Calculated properties

otherwise clean Ge(001)-2×1, reaction SiH2Cl* → SiH2* + Cl* (decomposition of an adsorbed fragment; the group's Cl moves to a surface Ge atom that is bonded to its site, and its Si atom bonds to a surface Ge atom that is bonded to its site) at neighbouring atoms of two dimers in one row (Ge-SiH2Cl and Ge-Cl), 2.56 nm² cell | r²SCAN+rVV10 | TS distance between the Cl and Ge atoms that become bonded: 2.40 Å | TS distance between the Si and Ge atoms that become bonded: 2.60 Å | TS bond length of the Si–Cl bond that is cleaved: 2.40 Å | lower bound on the TS imaginary frequency: 81 cm^-1
otherwise bare Si0.5Ge0.5(001)-2×1 surface, biaxially strained by −2.0% to match the in-plane lattice of Si, reaction SiCl2* → SiCl* + Cl* (decomposition of an adsorbed fragment; the group's Cl moves to a surface Ge atom that is bonded to its site) bridging neighbouring atoms of two dimers in one row (Si and Si), 2.36 nm² slab cell | r²SCAN+rVV10 (remark: one random arrangement of the alloy; the reference surface relaxed to a lower form) | TS distance between the Cl and Ge atoms that become bonded: 2.31 Å | TS bond length of the Si–Cl bond that is cleaved: 2.88 Å | lower bound on the TS imaginary frequency: 113 cm^-1